Formula & Symmetry & Case & Functional & Remark & Formation energy [eV] \\
\hline
AgLaF$_{4}$ & R$\bar{3}$m & neutral F interstitial ($\mathrm{F_{i}}$), 24-site supercell, all Δμ = 0 relative to the elemental phases & SevenNet-l3i5 (machine-learned potential) & - & -1.73 \\
alpha-AlF$_{3}$ & - & neutral F interstitial ($\mathrm{F_{i}}$), 32-atom simulation cell, Al-rich chemical potentials & SevenNet-l3i5 (machine-learned potential) & - & 6.24 \\
ordered AlAs$_{0.5}$Sb$_{0.5}$ & R3m & neutral Sb antisite on the Al site ($\mathrm{Sb_{Al}}$) (next to 1 As and 3 Sb), 28-site supercell, all Δμ = 0 relative to the elemental phases & MACE-MPA-0 (machine-learned potential) & - & 1.40 \\
TaHfSe$_{3}$Te & Pm & neutral Hf-site vacancy ($\mathrm{V_{Hf}}$) (next to 3 Se and 3 Te), 24-site supercell, all Δμ = 0 relative to the elemental phases & r²SCAN+D3(BJ)-ATM & doubtful: it includes the strain energy of another functional's geometry & 3.89 \\
ordered Hf$_{0.75}$Zr$_{0.25}$O$_{2}$ & Amm2 & neutral Zr interstitial ($\mathrm{Zr_{i}}$), 24-site supercell, all Δμ = 0 relative to the elemental phases & PBE & doubtful & 4.11 \\
AlIn$_{2}$P$_{3}$ & P3m1 & neutral F interstitial ($\mathrm{F_{i}}$), 24-site supercell, all Δμ = 0 relative to the elemental phases & LAK & doubtful: it includes the strain energy of another functional's geometry & -2.51 \\
TiCdO$_{3}$ & Imma & neutral Cd-site vacancy ($\mathrm{V_{Cd}}$), 40-site supercell, all Δμ = 0 relative to the elemental phases & MACE-MPA-0 (machine-learned potential) & - & 3.55 \\
ordered Ge$_{0.3}$Si$_{0.7}$ & P1 & neutral Ge-site vacancy ($\mathrm{V_{Ge}}$) (site 3 of 3), 30-atom simulation cell, Ge-rich chemical potentials & LDA & doubtful: it includes the strain energy of another functional's geometry & 3.76 \\
BiSb$_{3}$SeTe$_{5}$ & Cm & neutral Te interstitial ($\mathrm{Te_{i}}$), 30-site supercell, all Δμ = 0 relative to the elemental phases & PBE+D3(BJ) & - & 1.97 \\
AlNbO4 & Pbcn & neutral O vacancy (next to 1 Al and 2 Nb), 48-atom cell, from the pure elements & PBEsol & - & 6.09 \\
Al$_{2}$InN$_{3}$ & P3m1 & neutral Al-site vacancy ($\mathrm{V_{Al}}$) (site 4 of 4), 48-site supercell, all Δμ = 0 relative to the elemental phases & AM05 & doubtful: it includes the strain energy of another functional's geometry & 8.05 \\
Sb$_{2}$Te$_{3}$ & R$\bar{3}$m & neutral Te-site vacancy ($\mathrm{V_{Te}}$) (6-fold site), 35-atom simulation cell, Sb-rich chemical potentials & PBE+D3(BJ) & - & 1.76 \\
khatyrkite (CuAl$_{2}$) & - & neutral Cu-site vacancy ($\mathrm{V_{Cu}}$), 24-atom simulation cell, Al-rich chemical potentials & LDA & doubtful: it includes the strain energy of another functional's geometry & 0.89 \\
TaAlO$_{4}$ & C2/m & neutral Ta antisite on the Al site ($\mathrm{Ta_{Al}}$), 36-site supercell, all Δμ = 0 relative to the elemental phases & SevenNet-l3i5 (machine-learned potential) & - & 2.97 \\
GeSi$_{2}$ & C2/m & neutral H interstitial ($\mathrm{H_{i}}$), 36-atom simulation cell, Si-rich chemical potentials & PBEsol & doubtful & 1.34 \\
ordered In$_{1.5}$Al$_{0.5}$O$_{3}$ & R3 & neutral In antisite on the Al site ($\mathrm{In_{Al}}$), 40-site supercell, all Δμ = 0 relative to the elemental phases & LDA & doubtful: it includes the strain energy of another functional's geometry & 3.55 \\